Simulation summary

## SnAg<sub>2</sub>Te<sub>3</sub> (Cmc2<sub>1</sub>), (100) facet, 13.5 Å slab
HSE06 results
calculated smallest direct gap: 1.123 eV

## CaGa2SiN4 (I-42m)
HSE06 results
calculated smallest direct gap: 3.517 eV
hole mass (harmonic mean over directions): 0.933 m_e

## double perovskite calcium magnesium tungstate, (010) facet, 5.6 Å slab
HSE06 results
calculated smallest direct gap: 4.441 eV

## LuKO<sub>2</sub> (R-3m), (11-20) facet, 5.0 Å slab
r2SCAN+D3(BJ)-ATM results
calculated smallest direct gap: 2.016 eV

## RuPSe (P2<sub>1</sub>/c), (010) facet, 5.9 Å slab
sX-LDA results
calculated smallest direct gap: 0.773 eV

## BeLiN (P2<sub>1</sub>/c), (001) facet, 4.7 Å slab
HSE06 results
calculated smallest direct gap: 2.522 eV

## ZnCd<sub>3</sub>S<sub>2</sub>Te<sub>2</sub> (P3m1), (11-20) facet, 4.3 Å slab
r²SCAN results
calculated smallest direct gap: 2.798 eV

## thallium gallium selenide (TlGaSe<sub>2</sub>) (I4/mcm), (100) facet, 4.0 Å slab
evGW0@PBEsol results
calculated smallest direct gap: 2.588 eV

## ordered AlP<sub>0.2</sub>Sb<sub>0.8</sub> (I-4), (100) facet, 19.0 Å slab
r²SCAN results
calculated smallest direct gap: 0.682 eV

## β-NaFeO2-type cadmium germanium nitride, (010) facet, 3.4 Å slab
HSEsol+SOC results
calculated smallest direct gap: 2.610 eV

## SnAg<sub>2</sub>S<sub>2</sub>Se (Cmc2<sub>1</sub>), (100) facet, 18.3 Å slab
HSE06 results
calculated smallest direct gap: 1.551 eV

## Mg<sub>2</sub>CaS<sub>3</sub> (Immm), (010) facet, 5.4 Å slab
HSE06 results
calculated smallest direct gap: 4.162 eV

## Cd2STe (Pmn21), (100) surface, 10.9 Å film
HSE06 results
calculated smallest direct gap: 2.265 eV

## ZnCaPH (P6<sub>3</sub>mc), (11-20) facet, 4.0 Å slab
BLYP results
calculated smallest direct gap: 2.303 eV

## SnTa<sub>2</sub>O<sub>6</sub> (C2/m), (110) facet, 7.1 Å slab
GGA-PBEsol results
remark: doubtful: the cells may differ in a second way, such as a distortion that only some of them made, so their differences needn't come from the stated change
calculated smallest direct gap: 2.682 eV

## hexagonal lithium iodate, (10-10) facet, 4.7 Å slab
HSE06@PBE results
calculated smallest direct gap: 6.164 eV